Calculated properties

LDA run on monolayer SnSSe on monolayer GaSe, S-Sn-Se from the bottom, in AbbA BaC stacking, site letters run upward, cations lowercase and anions uppercase, layers constrained to equal in-plane lattice constants (remark: not checked against measurements) finished: interlayer distance between facing atomic planes = 2.946 Å, potential step ΔV (upper minus lower vacuum) = 141.2 mV, in-plane rigid-layer mode frequency = 16.1 1/cm, layer-breathing mode (LBM) frequency for rigid layers = 29.1 1/cm